{"compound": "La₂IrNi₄Sb₃ (lanthanum iridium nickel antimonide)", "space_group": "P4̄m2, No. 115", "method": "PBEsol+DMFT", "largest lasting moment of a d shell in the paramagnet [μB]": 0.142, "largest instantaneous moment of a d shell [μB]": 1.005}
{"compound": "PdPt₃S₄ (palladium platinum sulfide)", "space_group": "P4₂/m, No. 84", "system": "iodine dopant on a sulfur site (I_{S}), on 1 of 16 sublattice sites", "method": "PBEsol+DMFT", "largest lasting moment of a d shell in the paramagnet [μB]": 0.055, "largest instantaneous moment of a d shell [μB]": 0.823}
{"compound": "YPt3Ni2", "space_group": "P6/mmm", "system": "neutral Ni vacancy, 36-atom cell", "method": "PBEsol+DMFT", "largest lasting moment of a d shell in the paramagnet [μB]": 0.228, "largest instantaneous moment of a d shell [μB]": 1.038}
{"compound": "Mn5Co6Si", "space_group": "Immm", "system": "neutral Si-on-Mn antisite (site 1 of 3), 24-atom cell", "method": "PBEsol+DMFT", "largest lasting moment of a d shell in the paramagnet [μB]": 3.347, "largest instantaneous moment of a d shell [μB]": 3.546}
{"compound": "intermetallic FeCo₂ (001)", "space_group": "C2/m, No. 12", "system": "7.9 Å thick", "method": "PBEsol+DMFT", "largest lasting moment of a d shell in the paramagnet [μB]": 2.285, "largest instantaneous moment of a d shell [μB]": 2.611}
{"compound": "Na2PbMnBr6", "space_group": "R3", "method": "PBEsol+DMFT", "largest lasting moment of a d shell in the paramagnet [μB]": 4.875, "largest instantaneous moment of a d shell [μB]": 4.888}
{"compound": "stannite-type Cu₂CdSiTe₄", "system": "palladium dopant on a cadmium site (Pd_{Cd}), on 1 of 4 sublattice sites", "method": "PBEsol+DMFT", "largest lasting moment of a d shell in the paramagnet [μB]": 0.046, "largest instantaneous moment of a d shell [μB]": 0.487}
{"compound": "VCr5", "space_group": "Cmmm", "method": "PBEsol+DMFT", "largest lasting moment of a d shell in the paramagnet [μB]": 0.133, "largest instantaneous moment of a d shell [μB]": 1.941, "mass enhancement of the quasiparticles": 1.232}
{"compound": "HoCoIn5", "space_group": "P4/mmm", "system": "Ni substituting for Co, 1 in 4", "method": "PBEsol+DMFT", "largest lasting moment of a d shell in the paramagnet [μB]": 0.144, "largest instantaneous moment of a d shell [μB]": 1.387}
{"compound": "3R-gallium selenide", "system": "ruthenium dopant on a gallium site (Ru_{Ga}) (site 2 of 2), on 1 of 14 sublattice sites", "method": "PBEsol+DMFT", "largest lasting moment of a d shell in the paramagnet [μB]": 0.734, "largest instantaneous moment of a d shell [μB]": 1.539}
{"compound": "intermetallic V₂MnCo₉", "space_group": "P4/mmm, No. 123", "system": "iron dopant on a cobalt site (Fe_{Co}) (site 1 of 4), dopant: Fe, 11.1%", "method": "PBEsol+DMFT", "largest lasting moment of a d shell in the paramagnet [μB]": 1.375, "largest instantaneous moment of a d shell [μB]": 2.423}
{"compound": "MnGeO₃ (manganese metagermanate)", "space_group": "Cmcm, No. 63", "system": "neutral vacant germanium site (Va_{Ge}), supercell of 30 atoms", "method": "PBEsol+DMFT", "remark": "not the ground state", "largest lasting moment of a d shell in the paramagnet [μB]": 4.841, "largest instantaneous moment of a d shell [μB]": 4.856}
{"compound": "intermetallic Co₇NiCu₄", "space_group": "P3m1, No. 156", "system": "palladium dopant on a cobalt site (Pd_{Co}) (site 4 of 7), dopant: Pd, 14.3%", "method": "PBEsol+DMFT", "largest lasting moment of a d shell in the paramagnet [μB]": 1.063, "largest instantaneous moment of a d shell [μB]": 1.703}
{"compound": "intermetallic MnCo₅Ga₂ (100)", "space_group": "I4/mmm, No. 139", "system": "4.0 Å thick", "method": "PBEsol+DMFT", "largest lasting moment of a d shell in the paramagnet [μB]": 3.758, "largest instantaneous moment of a d shell [μB]": 3.881}
{"compound": "MnAuSe₄ (manganese gold selenide)", "space_group": "P2/m, No. 10", "system": "cadmium dopant on a manganese site (Cd_{Mn}), dopant: Cd, 25%", "method": "PBEsol+DMFT", "largest lasting moment of a d shell in the paramagnet [μB]": 2.740, "largest instantaneous moment of a d shell [μB]": 3.064}
{"compound": "Rb₂PdH₄ (rubidium palladium hydride)", "space_group": "P4₂/mnm, No. 136", "system": "(100)-oriented surface, 5.8 Å thick", "method": "PBEsol+DMFT", "largest lasting moment of a d shell in the paramagnet [μB]": 0.005, "largest instantaneous moment of a d shell [μB]": 0.658}
{"compound": "intermetallic Ti₃TaCo₈", "space_group": "P4̄m2, No. 115", "system": "iron dopant on a cobalt site (Fe_{Co}) (site 1 of 2), dopant: Fe, 12.5%", "method": "PBEsol+DMFT", "largest lasting moment of a d shell in the paramagnet [μB]": 0.697, "largest instantaneous moment of a d shell [μB]": 1.905}
{"compound": "Ba₃FeNb₂O₉ (barium iron niobium oxide)", "space_group": "P3̄m1, No. 164", "method": "PBEsol+DMFT", "largest lasting moment of a d shell in the paramagnet [μB]": 3.813, "largest instantaneous moment of a d shell [μB]": 3.847}
{"compound": "intermetallic Fe₅Al", "space_group": "P4/mmm, No. 123", "system": "zinc dopant on an aluminum site (Zn_{Al}), on 1 of 4 sublattice sites", "method": "PBEsol+DMFT", "largest lasting moment of a d shell in the paramagnet [μB]": 1.923, "largest instantaneous moment of a d shell [μB]": 2.392}
{"compound": "TiMnO₄ (titanium manganese oxide)", "space_group": "I4̄m2, No. 119", "method": "PBEsol+DMFT", "largest lasting moment of a d shell in the paramagnet [μB]": 2.929, "largest instantaneous moment of a d shell [μB]": 3.137}
{"compound": "RhNiP (rhodium nickel phosphide)", "space_group": "P6̄2m, No. 189", "system": "(101̄0)-oriented surface, 5.1 Å thick", "method": "PBEsol+DMFT", "largest lasting moment of a d shell in the paramagnet [μB]": 0.090, "largest instantaneous moment of a d shell [μB]": 1.188, "mass enhancement of the quasiparticles": 1.230}
{"compound": "VSnS₄ (vanadium tin sulfide)", "space_group": "P2₁/c, No. 14", "system": "neutral antisite sulfur on the vanadium sublattice (S_{V}), supercell of 24 atoms", "method": "PBEsol+DMFT", "largest lasting moment of a d shell in the paramagnet [μB]": 1.331, "largest instantaneous moment of a d shell [μB]": 2.134}
{"compound": "CaFe4Al8", "space_group": "C2/m", "system": "neutral N interstitial, 26-atom cell", "method": "PBEsol+DMFT", "largest lasting moment of a d shell in the paramagnet [μB]": 1.026, "largest instantaneous moment of a d shell [μB]": 1.925}
{"compound": "BaLaPd2Ga2", "system": "(11-20) film, about 9 Å thick, with Al for the outermost Ga", "method": "PBEsol+DMFT", "largest lasting moment of a d shell in the paramagnet [μB]": 0.021, "largest instantaneous moment of a d shell [μB]": 0.706}